Task: estimate the HISS result for defect complex of an oxygen vacancy and an added hydrogen atom near the a-Al2O3/a-SiO2 heterointerface (0.6 Å from interface 1 on the amorphous Al2O3 side) (remark: one site in one model; one charge is only metastable; the glass itself may hold the carrier; the passivant doesn't stay bonded at the defect; includes a wider rearrangement of the stack; its depth differs with its charge; the same calculation in HSE06 missed its lab check).
Answer: E(+2/+1) − EV, with EV of amorphous Al2O3 -0.75 eV

Q: What does HSE06 give for oxygen interstitial near the heterointerface of an amorphous Al2O3 film on amorphous InGaZn4O7 (7.0 Å into the amorphous InGaZn4O7 from interface 2, bonded to 1 In + 3 Zn at charge +2, bonded to 1 Ga + 2 In + 1 Zn at charge -2) (remark: one site in one model; the glass itself may hold the carrier; the defect moves or rebonds away from this site; this method missed its lab check)?
A: The E(+1/0) − EV, with EV of amorphous Al2O3 is 1.22 eV and the (+1/0) charge transition level below the CBM of amorphous Al2O3 is 4.22 eV.